## a free-standing (-101) film of 8 cation layers cut from monoclinic (P21/c) HfO2, with 3 H2O taken up on each face per 35 Å² cell
LDA on r2SCAN+rVV10 geometries results
remark: not checked against measurements; sensitive to the arrangement of H
magnitude of the difference between its faces' vacuum levels: 0.01 eV

## slab model of the tetragonal Hf$_{0.5}$Zr$_{0.5}$O$_{2}$ (100) surface (P42/nmc, free-standing, 8 cation layers), orientation given in the axes of a 3.6 × 3.6 × 5.2 Å cell, Hf planes alternating with Zr planes, 1 H$_{2}$O per surface, in-plane cell area 37 Å²
LDA on r2SCAN+rVV10 geometries results
remark: not checked against measurements; it may have no barrier to the lower form; sensitive to the arrangement of H; only metastable
magnitude of the difference between its faces' vacuum levels: 0.00 eV